[r2SCAN+rVV10 with HSE06 band edges] trigonal SiO₂(10-10)/rhombohedral MgPdF₆(01-12) heterojunction: valence band step from MgPdF₆ to SiO₂ = 1.02 eV, conduction band step from MgPdF₆ to SiO₂ = 4.65 eV
[r2SCAN+rVV10] cubic InP(110) with an anti-ThCr2Si2-type La₂BiO₂(101) overlayer (remark: this method failed a lab check: work of separation): work of separation = 0.754 J/m2
[r2SCAN+rVV10] P21/m ZrSe3(101) on I-42m Cu2CdSiTe4(103): work of separation = 0.330 J/m2, d_min (film–substrate) = 2.30 Å, interface dipole = 0.0372 eV
[r2SCAN+rVV10 with HSE06 band edges] trigonal SnS₂(0001)/cubic KHgF₃(100) heterojunction: valence band step from KHgF₃ to SnS₂ = -1.28 eV, conduction band step from KHgF₃ to SnS₂ = -1.17 eV
[r2SCAN+rVV10] C2/c Li3TaO4(010) on P4mm BaTiO3(100): work of separation = 1.96 J/m2, d_min (film–substrate) = 1.98 Å, interface dipole = -0.408 eV
[r2SCAN+rVV10 with HSE06 band edges] fcc Au(100) contact on tetragonal TeO₂(101) (remark: this method failed a lab check: a barrier's change between two metals on one substrate): n-type Schottky barrier height = 1.84 eV, p-type Schottky barrier height = 2.29 eV
[r2SCAN+rVV10] orthorhombic ZnSb(001) with a cubic TiN(100) overlayer (remark: this method failed a lab check: work of separation): work of separation = 0.633 J/m2
[r2SCAN+rVV10 with HSE06 band edges] tetragonal K₂HgO₂(001)/monoclinic Ga₂O₃(100) heterojunction: valence band step from Ga₂O₃ to K₂HgO₂ = 2.21 eV, conduction band step from Ga₂O₃ to K₂HgO₂ = 1.33 eV